Computed values

Q: What does r²SCAN+rVV10 give for the band of the O-H stretch of weakly hydrogen-bonded OH bonded to Si (the 3rd highest in wavenumber of 3 such; one mode per cell) at the reacting site after the step Hf-O-H* + TiCl4 → Hf-O-TiCl3* + HCl (earlier: HfCl4 binds at O-H and loses Cl as HCl, then H2O replaces the grafted group's Cl with OH, releasing HCl (three times)) on hydroxylated α-cristobalite SiO$_{2}$(101) (single silanols, 4.9 OH/nm²) (1.6 nm² cell) (remark: such values missed their lab check in r2SCAN+rVV10; the product may have lower forms)?
A: The ω$_{harm}$ is 3614 cm-1 and the harmonic band position after H → D exchange is 2632 cm-1.